## gas-phase dissociative electron attachment e⁻ + TiCpCl → TiCp⁻ + Cl
B2GP-PLYP-D3(BJ)//ωB97X-D3(BJ) results
remark: not checked against measurements; a ground state's spin is unsure
thermochemical threshold at 0 K: 5.05 eV

## Co at the Σ7 (111) twist grain boundary in fcc Cu, substituting for Cu, 2.58 solute atoms per nm²
GGA-PBEsol results
remark: the solute's site lies off the boundary plane; the solute changed the boundary's structure
μ(Co solute): 1.29 μB

## IGZO (space group P2/m), Li(Zn), with its cations ordered, in its lowest form at each charge
HSE06 results
remark: not checked against measurements
defect relaxation volume in charge state +1 at EF = E_VBM: 2.8 Å³
ΔV_rel (q = +1, EF = EC): 6.5 Å³

## clean m-HfO2(001), Br atom (bonded to Hf of the surface; accepting an H bond from O) of reacted HBr (split into Br (on Hf) and H (on O)), coverage 0.95 per nm²
r2SCAN ΔSCF on r2SCAN+rVV10 geometries results
remark: not checked against measurements; the surface is metastable, as it has a lower form; other products may be lower
EB(Br 3d5/2) − EB(Br 3d5/2, Br bonded to H in HBr gas): -2.65 eV
initial-state term of ΔEB(Br 3d5/2) relative to Br attached to H in HBr gas: -0.37 eV
final-state component ΔE_final of the Br 3d5/2 shift from Br bonded to H in HBr gas: -2.28 eV

## N-doped Ge (Fd-3m, 3.4×10²⁰ cm⁻³, 0.781 at.% substitutional N), periodic array of neutral dopants, at the undoped r2SCAN lattice, no spin-orbit coupling, conduction band edge taken at L
r²SCAN results
remark: not checked against measurements; one dopant per cell can't show mixed charge states
number of mobile carriers per dopant in the bands of the host: 0.00

## amorphous phase of In-Ga-Zn-O with 2:2:1 cation stoichiometry, O atom (bonded to 1 In, 1 Ga and 1 Zn; 3.44 Å from the defect) at interstitial H (charge -1; as H on metal; nearest metals In at 1.8 Å, Ga at 1.9 Å, Zn at 3.3 Å, In at 3.4 Å and In at 3.4 Å)
r²SCAN results
remark: not checked against measurements; a learned potential made the glass; usually not the lowest form at this charge; includes a lasting rearrangement of the glass; without the cell's charged background, about 0.2 eV higher per unit of positive charge; with the core hole its sign may differ
initial-state chemical shift of the O 1s binding energy from its mean in the defect-free film: -0.44 eV
initial-state O 1s core-level binding energy shift relative to the same atom in the defect-free structure: -0.03 eV

## SiH3(NMe2) adsorbed on θ-TaN(0001), with a full layer of NH in the places of the next N, coverage 1.12 per nm², intact
r2SCAN+rVV10 results
remark: an idealized termination
slab deformation energy: 0.00 eV
adsorbate contribution to the deformation energy: 0.00 eV
adsorbate-surface interaction energy relative to the deformed fragments: -0.48 eV
ΔEc,nl on adsorption (nonlocal dispersion term): -0.35 eV

## α-AlF3(01-12) with one extra AlF3 formula unit, ligand transfer F* + SiHCl(CH3)2 → Cl* + SiHF(CH3)2, which hands Cl to the added Al atom (originally bonded to 5 F), 1.92 nm² cell
HSE06-D3(BJ)//r2SCAN+rVV10 results
remark: r2SCAN+rVV10 missed its lab check on barriers
activation energy from the adsorbed state: 1.42 eV
saddle-point energy relative to the separated reactants: 0.36 eV
barrier for the reverse step, starting from the adsorbed products: 0.41 eV

## Ruddlesden-Popper-type Ca3Hf2O7, (001) film at +2% biaxial strain, space group Cmc21
LDA results
remark: not checked against measurements
strain energy E_strain relative to the zero-stress cell: 142.9 meV per formula unit
average in-plane stress σ_avg (> 0 for tension): 5.8 GPa

## gaseous Al(OiPr)3, name: triisopropoxoaluminium
binary-encounter-Bethe (BEB) theory on Hartree-Fock orbitals with an ωB97M-V threshold results
remark: not checked against measurements
σ_ion (total, electron impact, 70 eV): 30.1 Å²
σ_ion (total, electron impact, 100 eV): 29.8 Å²
σ_ion (total, electron impact, 200 eV): 24.2 Å²
σ_ion (total, electron impact, 500 eV): 14.4 Å²
σ_ion (total, electron impact, 1000 eV): 8.78 Å²

## bare monoclinic ZrO2(-111), reacted SiF4 (split into F3Si (on O and Zr) and F (on Zr)), coverage 0.75 per nm²
r2SCAN on r2SCAN+rVV10 geometries results
remark: other products may be lower
vacuum level with the adsorbate relative to that of the adsorbate-free surface: 0.25 eV

## β-silicon nitride, C(i), charge -1, spin 1/2, about Cs symmetry, nucleus: N with 1 C at 1.47 Å and 1 Si at 1.90 Å, part of the defect and with the most spin
HSE06 results
principal component of A(¹⁴N) with the smallest absolute value: -12.8 MHz
¹⁴N principal hyperfine coupling constant (middle by magnitude): -14.5 MHz
¹⁴N HFC tensor principal value of greatest magnitude: 105 MHz
core-polarization correction to the ¹⁴N Fermi-contact hyperfine coupling: -39.8 MHz

## SiH2(OH)-SiH3 + HO2⁻ reaction in water (Si–Si bond oxidation, silicon cluster model), 3 further explicit waters, etchant at 1 mol/L, multistep oxidation
r2SCAN-D4/SMD//B3LYP-D4 results
remark: this method missed its lab check
overall free-energy barrier ΔG‡ (25 °C, largest climb from the reactants or any earlier minimum): 30.0 kJ/mol
lg(k/s⁻¹) per bond from Eyring theory at 25 °C and c(etchant) = 1 mol/L: 7.5

## amorphous SiO2 surface with an OH density of 4.1 nm⁻², inhibitor layer of dichlorodimethylsilane (bound by SiMe2Cl2 + H* → SiC2H6Cl* + HCl), 1.45 nm² cell
optB88-vdW//r2SCAN+rVV10 results
remark: r2SCAN+rVV10 missed its lab check on layers' densities and losses; one patch of a glass that a learned potential made; the slab has a lower form; this layer may not form
saturation coverage, until sites run out or further molecules gain over 0.7 eV less than the first: 2.8 molecules per nm²

## bare W(110) slab, surface W atom (bonded to 10 W, and to Si and Cl of the adsorbate; 0.1 Å above the adsorbate-free surface's top heavy atom) beside reacted Si(nPr)Cl3 (split into C3H7Si (on W) and 3 × Cl (on W)), coverage 0.88 per nm²
r2SCAN ΔSCF on r2SCAN+rVV10 geometries results
remark: its lab check passed, but had no case like this; other products may be lower
W 4f7/2 BE (vs. EF, one-point calibration to experiment): 31.24 eV
W 4f7/2 binding energy shift relative to the substrate peak: -0.15 eV
initial-state component of the W 4f7/2 binding energy shift with respect to the substrate line: -0.06 eV
core-hole screening contribution to the W 4f7/2 BE shift relative to the substrate signal: -0.09 eV

## elimination of neutral CO from gaseous Fe(CO)4(NH3)⁻ (a loosely bound anionic complex) to form Fe(CO)3(NH3)⁻
ωB97M-V//ωB97X-D3(BJ) results
remark: not checked against measurements; the double hybrid and the other functionals disagree; spin-contaminated
dissociation energy at 0 K: 1.74 eV

## the Si adatom on Rh/Si-terminated MnP-type RhSi(010), ideal cut
RPBE results
remark: not checked against measurements
effective formation energy E_f,eff at T = 300 °C, referenced to the stoichiometric bulk: 0.34 eV

## an antiparallel bilayer of WSi2N4 sliding from AbBcBbA BaAcAaB to AbBcBbA CbBaBbC stacking, sites lettered from the bottom, anions in capitals
rev-vdW-DF2 results
remark: not checked against measurements; sensitive to the choice of valence shells
interlayer binding energy (in AbBcBbA BaAcAaB stacking): 25.94 meV/Å²
sliding barrier (out of AbBcBbA BaAcAaB stacking): 39.68 meV per unit cell
sliding barrier per area (out of AbBcBbA BaAcAaB stacking): 5.415 meV/Å²
sliding barrier (out of AbBcBbA CbBaBbC stacking): 0.54 meV per unit cell
peak interlayer shear stress (out of AbBcBbA BaAcAaB stacking): 1118 MPa

## alpha-Al2O3 (space group R-3c), Ru on Al's site, net spin 2 μB at charge +1 and 1 μB at charge 0
r²SCAN results
remark: such barriers missed their lab check, and real ones can be far lower
activation barrier for capture of a hole at charge 0, Marcus model: 0.37 eV

## gas-phase protolysis Si(CH3)3(N(CH3)2) + HI → SiI(CH3)3 + HN(CH3)2
r2SCAN-D4//ωB97X-D3(BJ) results
enthalpy change from reactants to products at 298 K: -41.5 kJ/mol

## amorphous silicon oxyfluoride (SiOF) whose F atomic fraction is 7% (represented by Si36F8O68), reaction Si-F + HCl → Si-Cl + HF of one molecule with one Si-F bond, at one 1.58 Å bond picked for a low transition state, with the attacked Si bonded to F at 1.58, O at 1.61, O at 1.61 and O at 1.61 Å, and the leaving F to 1 Si
PBE0-D3(BJ) on r2SCAN+rVV10 geometries results
remark: barely checked against measurements; the glass is a bond-switching model; probably about 0.2 eV too low, to judge by coupled cluster on molecules
transition state energy ETS (referenced to the free gas and pristine glass): 1.52 eV
activation energy Ea from the lowest-energy pre-reaction state at the bond: 1.87 eV

## amidinate ligand loss from Al(CH3CH(CH2)CH3)2(Me-amd)* to give Al(CH3CH(CH2)CH3)2* and Me-amd* on Al/Ni-terminated NiAl(110), Me-amd: N,N'-dimethylacetamidinate
harmonic transition-state theory on RPBE//rev-vdW-DF2 results
remark: the reactant is unbound in this method, so this means little
lg(k_fwd/s⁻¹) at 200 °C: 10.5
lg(k_fwd/s⁻¹) at 300 °C: 10.9
lg(k_fwd/s⁻¹) at 400 °C: 11.2

## ruthenium aluminide (space group Pm-3m), Cr_Al at the (112) APB, with a shift of 1/2[11-1], after sliding sideways from the ideal structure
r²SCAN results
remark: this method probably overstates the magnetism
μ(Cr) at the nearest site to the fault plane: 2.09 μB
local magnetic moment on Cr in the bulk-like region away from the fault: 2.01 μB

## N_Se + V_Se pair on opposite faces of a free-standing 2H-MoSe2 monolayer
r2SCAN+rVV10+SOC results
remark: such values missed their lab check
(0/1+) thermodynamic transition level above the valence band edge: 0.33 eV
donor ionization energy (0/1+): 1.13 eV
(+1/0) charge transition level relative to the vacuum level: -5.15 eV
acceptor ionization energy (1-/0): 1.14 eV
(1-/0) thermodynamic transition level below the conduction band edge: 0.32 eV
(0/-1) charge transition level relative to the vacuum level: -4.34 eV

## gas-phase reaction IrCl3 + H2 → IrHCl2 + HCl
ωB97M-V//PBE0-D3(BJ) results
remark: not checked against measurements
reaction enthalpy change, ΔH_rxn (298 K): -31.7 kJ/mol
reaction Gibbs free energy at 298 K and 1 bar: -38 kJ/mol
reaction Gibbs free energy at 500 K and 1 bar: -43 kJ/mol
reaction Gibbs free energy at 700 K and 1 bar: -47 kJ/mol

## amorphous In-Ga-Zn oxide (In:Ga:Zn = 1:4:1), Zn atom (neighbours O at 1.88, 1.99, 2.10, 2.12 and 2.39 Å; H at 1.77 Å; nearest metal Ga at 2.70 Å; 1.77 Å from the defect) at an O vacancy holding two H (charge +1; as two H on metals; the missing O was bonded to 3 Ga and 1 Zn; nearest metals Ga at 1.8 Å, Ga at 2.0 Å, Ga at 2.4 Å, Zn at 2.5 Å and Ga at 3.5 Å)
HSE06 on r2SCAN geometries results
remark: a learned potential made the glass; the structure isn't a minimum in HSE06; this form is never the stable one in HSE06
integrated s spin density within the atom's PAW sphere: -0.004 electrons
atomic p spin population (PAW sphere): 0.024 electrons
d-orbital spin population in the atom's PAW sphere: 0.070 electrons

## the gas-phase reaction [Sr(NEt2)2]2 → 2 Sr(NEt2)2
ωB97M(2)//PBE0-D3(BJ) results
remark: not checked against measurements
298 K dissociation enthalpy: 242.4 kJ/mol

## pre-abstraction complex for WF6 + H → WF5 + HF (gas phase), doublet
r2SCAN-D4//ωB97X-D3(BJ) results
remark: not checked against measurements; strong spin-orbit coupling is left out
ΔH_298 with respect to the isolated reactants: 0.1 kJ/mol

## gas-phase dissociative electron attachment e⁻ + Zr(vinyl)4 → Zr(vinyl)3 + C2H3⁻
B2GP-PLYP-D3(BJ)//ωB97X-D3(BJ) results
remark: not checked against measurements
thermochemical threshold at 0 K: 2.73 eV

## a 4-atom Ag cluster on bare Ge(100), with buckled dimers (p(2×2)), lowest form found, unreacted with the surface
GGA-PBEsol results
remark: the same calculation in r2SCAN+rVV10 missed its lab check; may include a change of the surface itself; an atom lies within the surface
single-atom removal energy, referenced to an isolated adatom on the surface: 0.87 eV

## elementary step *CoF → *Co + *F on Co(0001)
r2SCAN+rVV10//rev-vdW-DF2 results
remark: the same calculation in rev-vdW-DF2 missed its lab check
barrier height from the adsorbed reactant to the transition state: 0.51 eV

## 5-atom silver cluster on the (111) surface of platinum, lowest heaped or upright form
r2SCAN+rVV10 results
remark: the program warned about an electronic state
r_min(Ag-Ag) within the cluster: 2.75 Å
shortest distance to a surface Pt atom: 2.73 Å
total Bader charge of the cluster: 0.84 e
sum of the Hirshfeld spin moments of the cluster atoms: 0.0 μB
adhesion energy relative to the free cluster frozen in its supported geometry (positive = bound): 9.08 eV